According to r²SCAN, the (1 0 0) facet of NiPt (C2/m) (outermost layer Ni, subsurface Pt) has a surface energy of 1.75 J/m2.